FeSi-type ruthenium monosilicide (space group P213, #198) ((001)-plane biaxial strain: +1.5%, cell clamped out of plane) was studied in r2SCAN, where its energy relative to the unstrained cell equals 8.519 meV/atom and its mean in-plane stress, positive in tension equals 6.701 GPa.
Al3NO3 (space group R-3m) (+2% uniaxial strain along [0001]) was studied in PBE, where its energy relative to the unstrained cell equals 5.042 meV/atom and its uniaxial stress, positive in tension equals 8.639 GPa.
the lithium cobalt rhodium oxide Li2CoRhO4 (space group C2/m, #12) ((100)-plane biaxial strain: -1.5%, cell clamped out of plane) was studied in PET-OMat-S (machine-learned potential), where its energy relative to the unstrained cell equals 4.800 meV/atom and its mean in-plane stress, positive in tension equals -6.006 GPa.
SnHfSe3Te (space group Cm, #8) (ε_biax = +2% in the (100) plane) was studied in PBE+D3(BJ) (remark: doubtful), where its energy relative to the unstrained cell equals 5.807 meV/atom.
Within PET-OMat-S (machine-learned potential), the hafnium zirconium tungsten fluoride HfZr2WF12 (space group R-3m, #166) (uniaxial ε_[1-100] = +1.5%, ε⊥ = 0) is found to have an energy relative to the unstrained cell of 1.513 meV/atom and a uniaxial stress, positive in tension of 1.840 GPa.
Within PBEsol, Mg2Na2CS (space group P4mm, #99) (ε_biax = -1.5% in the (001) plane) is found to have an energy relative to the unstrained cell of 2.511 meV/atom and a mean in-plane stress, positive in tension of -1.505 GPa.
Within PBE, ordered Sn0.2Ge0.8 (space group R3m, #160) ((010)-plane biaxial strain: +2.4%, cell clamped out of plane) is found to have an energy relative to the unstrained cell of 10.45 meV/atom and a mean in-plane stress, positive in tension of 2.565 GPa.
ordered AlSb0.25As0.75 (space group P-43m, #215) (under uniaxial strain of +3% in the [001] direction) was studied in CHGNet 0.3.0+D3(BJ) (machine-learned potential), where its energy relative to the unstrained cell equals 0.401 meV/atom and its uniaxial stress, positive in tension equals 0.233 GPa.
cubic perovskite barium titanium oxide (ε_biax = -1% in the (001) plane) was studied in LDA, where its energy relative to the unstrained cell equals 3.149 meV/atom and its mean in-plane stress, positive in tension equals -4.050 GPa.
intermetallic AgCuAl2 (space group P-6m2, #187) (ε_biax = +2% in the (10-10) plane) was studied in EAM (force field), where its energy relative to the unstrained cell equals 4.936 meV/atom and its mean in-plane stress, positive in tension equals 2.456 GPa.
Within PBE, the scandium indium nitride ScIn2N3 (space group Cmc21, #36) (under uniaxial strain of -0.5% in the [001] direction) is found to have an energy relative to the unstrained cell of 0.183 meV/atom and a uniaxial stress, positive in tension of -0.587 GPa.
Within PET-OMAD-S (machine-learned potential), a sheet of PbBi2Se4 (+3% uniaxial strain in its plane, at right angles to a shortest lattice vector) is found to have an energy relative to the unstrained cell of 3.613 meV/atom and a uniaxial stress, positive in tension of 1.834 N/m.
Within GFN1-xTB (tight binding), ordered Sn0.5Ge0.5 (space group P63mc, #186) (under uniaxial strain of +1.6% in the [11-20] direction) is found to have an energy relative to the unstrained cell of 1.484 meV/atom and a uniaxial stress, positive in tension of 1.067 GPa.
the magnesium copper titanium oxide MgCu2TiO4 (space group C2/m, #12) (ε_biax = +3% in the (100) plane) was studied in PET-MAD-S 1.6 (machine-learned potential), where its energy relative to the unstrained cell equals 13.82 meV/atom and its mean in-plane stress, positive in tension equals 6.216 GPa.
Within rigid-ion Morse (force field), ordered Ba0.5Sr0.5TiO3 (space group P4mm, #99) (ε_biax = +2% in the (110) plane) (remark: doubtful) is found to have an energy relative to the unstrained cell of 10.37 meV/atom and a mean in-plane stress, positive in tension of 6.467 GPa.
4H-germanium (shear strain of +1.12% between the [1-100] and [0001] directions) was studied in Tersoff (force field), where its energy relative to the unstrained cell equals 0.476 meV/atom and its shear stress equals 0.601 GPa.
GeSi2N4 (space group P21/m, #11) (under uniaxial strain of +1.6% in the [010] direction) was studied in PBEsol (remark: doubtful), where its energy relative to the unstrained cell equals 3.767 meV/atom.
La2MnSnO6 (space group C2/m) (+2% uniaxial strain along [100], other dimensions held) was studied in PET-OMat-S (machine-learned potential), where its energy relative to the unstrained cell equals 3.128 meV/atom and its uniaxial stress, positive in tension equals 3.494 GPa.
Within PET-MAD-S 1.6 (machine-learned potential), the indium gallium nitride In2GaN3 (space group P3m1, #156) (shear strain of +3% between the [1-100] and [0001] directions) is found to have an energy relative to the unstrained cell of 2.209 meV/atom and a shear stress of 1.649 GPa.
Within LDA, ordered Ta0.5Nb0.5MoNi6 (space group Pmm2, #25) ((001)-plane biaxial strain: -2.25%, cell clamped out of plane) (remark: doubtful) is found to have an energy relative to the unstrained cell of 24.01 meV/atom.
hexagonal praseodymium sesquioxide (ε_biax = -1% in the (10-10) plane) was studied in MACE-MPA-0 (machine-learned potential), where its energy relative to the unstrained cell equals 1.223 meV/atom and its mean in-plane stress, positive in tension equals -1.218 GPa.
A sheet of WMoO6 (+2.4% uniaxial strain along a shortest lattice vector, other dimensions held) was studied in PBE, where its energy relative to the unstrained cell equals 5.110 meV/atom and its uniaxial stress, positive in tension equals 4.143 N/m.
Within PBE+D3(BJ), intermetallic Li2Ag3In3 (space group Cm, #8) (ε_biax = +3% in the (001) plane) is found to have an energy relative to the unstrained cell of 10.86 meV/atom and a mean in-plane stress, positive in tension of 3.026 GPa.
Cs2ZnSeSO6 (space group R-3m) (+1% biaxial strain in the (0001) plane) was studied in LDA, where its energy relative to the unstrained cell equals 1.687 meV/atom and its mean in-plane stress, positive in tension equals 1.678 GPa.